Calculated properties

We ran DFT-r2SCAN on Ta2Pd4Hg3 (C2/m) and found that its density of states N(E) averaged over approximately EF ± 0.4 eV is 0.623 states/eV per atom.
We ran r²SCAN+D4 on the point defect Oᵢ (q = 0) in monoclinic AlIn₃Cu₄O₈ (C2/m) (calculated in a cell of 32 atoms) and found that its total magnetization of the cell is 2 Bohr magnetons and its highest spin magnetic moment among all atomic sites is 0.412 Bohr magnetons.
When the point defect Mo_Cr in cubic AlRuCrHf (F-43m) (1 out of 8) is calculated with r²SCAN+rVV10, the substitution energy E_sub is 0.96 eV.
When the point defect Se_O (next to 1 Bi and 2 Mg) in monoclinic Bi₂MgO₄ (C2/m) (1 out of 16) is calculated with DD-r²SCANH, the theoretical largest Eg near the Fermi energy is 3.341 eV and the theoretical energy separation between the highest filled and lowest empty states is 3.341 eV.
We ran MS-PBEl on the (11-20) surface of rhombohedral Al₄GaAg₂ (R-3m) (t_film = 4.5 Å) and found that its E_vac − EF is 4.19 eV.
When triclinic Pd₈Pt₂Mg (P-1) is calculated with DFT-PBEsol, the density of states N(E) averaged over approximately EF ± 0.4 eV is 1.280 states/eV per atom.
We ran PET-OMAD-S (machine-learned potential) on the point defect Ga_Sc (q = 0) (14-fold site) in orthorhombic Ga₂Sc₅Si (Fmmm) (32-atom supercell, referenced to the pure elements) and found that its defect formation energy is 0.10 eV.
When the point defect V_Sc (q = 0) (site 4 of 4) in orthorhombic GaInSc₄N₆ (Pmm2) (calculated in a cell of 24 atoms) is calculated with DFT-r2SCAN (remark: doubtful: the moment doesn't fit the electron count, so bands are partly filled on this k-mesh), the total magnetization of the cell is 2.167 Bohr magnetons and the highest spin magnetic moment among all atomic sites is 0.309 Bohr magnetons.
When the point defect F_O (site 5 of 5) in triclinic H₂CuSeO₅ (P-1) (1 out of 20) is calculated with PBEsol+DMFT, the largest lasting magnetic moment of any d shell in the paramagnetic regime is 0.957 Bohr magnetons and the instantaneous d-shell moment (maximum over sites) is 1.000 Bohr magnetons.
When the (100) surface of TiVAs (P4/nmm) (10.6 Å film) is calculated with r²SCAN+D3(BJ)+SOC, the density of states N(E) averaged over approximately EF ± 0.2 eV is 0.701 states/eV per atom.
When trigonal Mg₂SrH₆ (P-31m) is calculated with DFT-HSE06, the formation energy per atom is -0.34 eV/atom.
When the (100) surface of HfAgZn (P4/nmm) (7.8 Å film) is calculated with SevenNet-0 (machine-learned potential), the surface energy is 1.35 J/m^2.
When tetragonal Mn₄WTi₅ (P4/mmm) is calculated with MACE-MPA-0 (machine-learned potential) (remark: without LO-TO splitting), the ω_max(Γ) is 268 cm^-1.
When the (110) surface of monoclinic In₅S₇ (C2/m) (t_film = 3.6 Å) is calculated with DFT-r2SCAN, the theoretical energy gap is 0.00 eV.
When the point defect Sb_Te in rhombohedral CaGeTe₂ (R-3m) (1 out of 14) is calculated with AM05 (remark: doubtful: it includes the strain energy of another functional's geometry), the substitution energy E_sub is 1.59 eV.
We ran DFT-HSE06 on the (100) surface of tetragonal Fe₂LuSi₂ (I4/mmm) (t_film = 5.8 Å) and found that its density of states N(E) averaged over approximately EF ± 0.2 eV is 0.286 states/eV per atom, its spin polarization ratio near the Fermi energy is 37.95 % and its highest spin magnetic moment among all atomic sites is 2.693 Bohr magnetons.
We ran HISS on hexagonal Ni₂W (P6/mmm) and found that its theoretical energy gap is 0.00 eV.
When PuPb2 (I41/amd) is calculated with DFT-PBEsol, the density of states N(E) averaged over approximately EF ± 0.4 eV is 2.347 states/eV per atom, the spin polarization ratio near the Fermi energy is 76.49 % and the highest spin magnetic moment among all atomic sites is 5.211 Bohr magnetons.
We ran DFT-r2SCAN on the (11-20) surface of SrAu3 (R-3m) (11.7 Å film) and found that its density of states N(E) averaged over approximately EF ± 0.2 eV is 0.307 states/eV per atom.
When monoclinic WZnO₄ is calculated with DFT-r2SCAN (remark: doubtful), the harmonic mean of the directional hole effective masses is 1.617 m_e.
We ran RS-DDH on tetragonal Sr₂H₂BrI (P4mm) and found that its theoretical largest Eg near the Fermi energy is 5.361 eV and its theoretical energy separation between the highest filled and lowest empty states is 5.361 eV.
When the point defect Pb_Cd in orthorhombic SnCd₂O₄ (1 out of 8) is calculated with DFT-HSE06 (remark: doubtful: it includes the strain energy of another functional's geometry), the substitution energy E_sub is 0.83 eV.
When a sheet of Zr2Sn2S7Se (Pm) (2 layers) is calculated with r²SCAN+D3(BJ), the cleavage energy is 0.32 J/m^2.
We ran DFT-PBEsol on ScAgGe (P-62m) and found that its density of states N(E) averaged over approximately EF ± 0.2 eV is 0.190 states/eV per atom.